Simulation summary

r2SCAN+rVV10 gives the (103) facet of GeTe2 in I-42d a surface energy per unit area of 0.4 J m-2.
r2SCAN+U gives the (110) facet of Cs2Rb4Mn2O5 in P4_2/mnm (remark: may be polar) a surface energy per unit area of 0.3 J m-2.
r2SCAN predicts that the (01-12) facet of Ir3Si2 in R-3c has a surface energy per unit area of 1.7 J m-2.
r2SCAN+rVV10 gives the (210) facet of Sr2Sn in Pnma a surface energy per unit area of 0.7 J m-2.